{"compound": "Ba₈PdAu₂", "space_group": "C2/m", "method": "r2SCAN", "mean Bader basin volume (Ba) [Å³]": 41.6, "mean Bader basin volume (Pd) [Å³]": 50.4, "mean Bader basin volume (Au) [Å³]": 50.7}
{"compound": "Mn₂OF₂", "space_group": "P1", "method": "r2SCAN+U", "mean Bader charge (Mn) [e]": 1.57, "mean Bader charge (O) [e]": -1.41, "mean Bader charge (F) [e]": -0.86}
{"compound": "BaNi₂Sc₈O₁₅", "space_group": "Cmc2₁", "method": "HSE06", "calculated least direct gap [eV]": 5.32}
{"compound": "Ag₃SbF₁₂", "space_group": "P1̄", "method": "r2SCAN shifted to the HSE06 gap", "calculated onset above band gap [eV]": 0.22, "onset of direct absorption at 10 per μm [eV]": 1.81, "efficiency of an ideal solar cell 0.5 μm thick by direct absorption [%]": 23.0}
{"compound": "GdRe₄Si₂", "space_group": "Pnnm", "method": "r2SCAN", "states at Fermi level with spin-orbit coupling [per eV per atom]": 0.38}
{"compound": "YMoB4", "space_group": "Pbam", "experimental value": "band gap = 0.28 eV (resistivity vs temperature)", "method": "GW (G₀W₀@r2SCAN)", "calculated band gap [eV]": 0.4}
{"compound": "C₁₇H₉Cl₂NO₃Zn", "space_group": "P1̄", "method": "HSE06", "calculated least direct gap [eV]": 2.39, "calculated band gap with spin-orbit coupling [eV]": 2.23}
{"compound": "Y₄SnTe₂Se", "space_group": "P2/m", "method": "r2SCAN+rVV10", "mean Bader charge (Y) [e]": 1.68, "mean Bader charge (Sn) [e]": -2.07, "mean Bader charge (Te) [e]": -1.49, "mean Bader charge (Se) [e]": -1.65}